crystal	space group	system	theory	remark	result
(10-10)-oriented MgYNi2Ga2 surface	P-3m1	slab thickness = 7.2 Å	vdW-DF2	-	calculated band gap 0.00 eV
CsRbPtC2	P3m1	-	MACE-MPA-0 (machine-learned potential)	-	formation energy -0.13 eV/atom
RhPoBr	-	neutral Br vacancy (VBr) in a sheet, 36-site supercell	DFT-r2SCAN	-	ionization energy 4.43 eV
(11-20)-oriented MgHf2C surface	R3m	slab thickness = 9.8 Å	BEEF-vdW	-	work function 3.52 eV
Ga4Al3N5P2	Cm	neutral Al vacancy (VAl) (site 1 of 3), 28-atom supercell, elemental reference states	DFT-r2SCAN	-	formation energy 3.97 eV
Zr2V3Ir	P63/mmc	-	vdW-DF-C09	-	density of states within about 0.4 eV of the Fermi level 1.061 states/eV per atom
Mg2STe	I-42d	neutral Mg vacancy, 32-atom cell	DFT-HSE06	-	mean outward shift of the defect site's first shell of neighbours -0.173 Å; largest shift of a host atom 0.749 Å
rhombohedral perovskite potassium niobate	-	Zr incorporated on the K sublattice (ZrK), 1 in every 7 substituted	DFT-HSE06	-	calculated widest gap near the Fermi level 3.401 eV; calculated gap between filled and empty levels 0.000 eV
YAP (yttrium orthoaluminate)	-	-	DFT-HSE06	-	calculated widest gap near the Fermi level 7.376 eV; calculated gap between filled and empty levels 7.376 eV
germanium nitride (Ge3N4)	I41/amd	Zn incorporated on the Ge sublattice (ZnGe) (4-fold site), 1 in every 12 substituted	DFT-r2SCAN	doubtful: the moment doesn't fit the electron count, so bands are partly filled on this k-mesh	net spin moment of the cell 1.249 μB; largest spin moment on one atom 0.131 μB
ZrOTe	P4/nmm	2D sheet, 1-layer-thick film	r²SCAN+rVV10	-	electron affinity 4.51 eV
FePd2Cu	I4/mmm	-	TASK	-	net magnetic moment 1.00 μB/atom
trinickel silicide (Ni3Si)	Pm-3m	Zn incorporated on the Ni sublattice (ZnNi), 1 in every 24 substituted	DFT-PBEsol	-	density of states within about 0.4 eV of the Fermi level 0.474 states/eV per atom
MgSnIn4Se8	R3m	neutral antisite Mg on the In sublattice (MgIn) (4-fold site), 28-site supercell	DFT-HSE06	-	density of states within about 0.4 eV of the Fermi level 0.140 states/eV per atom
Ni7Al	I4/mmm	(100) surface, 8.7 Å film	DFT-HSE06	-	calculated band gap 0.00 eV
lead diselenide (PbSe2)	I4/mcm	Hf incorporated on the Pb sublattice (HfPb), 1 in every 8 substituted	DFT-r2SCAN	-	lattice constant a 6.425 Å; lattice constant c 7.673 Å; mean distance from the doped site to its 8 nearest neighbours 2.818 Å; change in volume per atom -3.248 %